Computed values

With RPBE, we obtain for Al4AsP3 [P-43m] a me* of 0.31 mₑ.

Calculations on a (100)-oriented orthorhombic AgInS2 surface (10.5 Å film) with MACE-MPA-0 (machine-learned potential) yield a surface energy of 0.35 J m⁻².

With DFT-PBEsol, we obtain for neutral V(O) (next to 1 Nb and 1 Ti) in Ba2 Nb1 O6 Ti1 [#123] (30-atom cell, from the pure elements) a defect formation enthalpy ΔHf of 6.29 eV.

Calculations on a sheet of B1 N1 [#187] (4 layers) with HSE06@PBE (remark: doubtful) yield an ionisation energy of 6.67 eV.

With TPSS, we obtain for a neutral Al-on-B antisite (4-fold site) in InB5Al2N8 [I-4m2] (32-atom cell) a theoretical largest gap near EF of 3.168 eV and a theoretical highest occupied to lowest unoccupied eigenvalue gap of 3.168 eV.

With PET-OMAD-S (machine-learned potential), we obtain for a neutral Pt-on-Ge antisite in PtGe2 [Pnnm] (24-atom cell, Pt-rich) a defect formation enthalpy ΔHf of 0.41 eV.

Calculations on Mo1 N2 W1 [#44] with DFT-PBEsol yield a length of lattice vector a of 2.847 Å, a cell parameter along the b axis of 5.703 Å, a c-axis length of 4.934 Å, a mass density of 12.76 g/cm^3, an average nearest-neighbour interatomic distance of 2.157 Å and a minimum interatomic distance of 2.157 Å.

Calculations on neutral V(S) in Mo1 S2 Se2 W1 [#187] (under -1.5% of biaxial strain in the (0001) plane (on the ordered crystal's own axes), 24-atom cell) with PBE+D3(BJ) yield a mean outward relaxation of the nearest neighbours around the defect of -0.043 Å and a maximum displacement of a host atom from its unrelaxed position of 0.050 Å.

Calculations on neutral V(Se) in Al1 Cu2 Ga1 Se4 [#82] (32-atom cell, from the pure elements) with PBE+D3(BJ) (remark: doubtful: it includes the strain energy of another functional's geometry) yield a defect formation enthalpy ΔHf of 2.90 eV.

Calculations on Pb2 S1 Te1 [#166] with WC (remark: doubtful: it includes the strain energy of another functional's geometry) yield an E_f of -0.43 eV/atom.

Calculations on lautite (CuAsS) with DFT (LDA) yield an average DOS within approximately ±0.4 eV of the Fermi level of 0.100 states/eV per atom.

With DFT-PBEsol, we obtain for Mg1 Mn1 N2 [#122] (remark: doubtful) a volume per atom of 11.0 A^3/atom.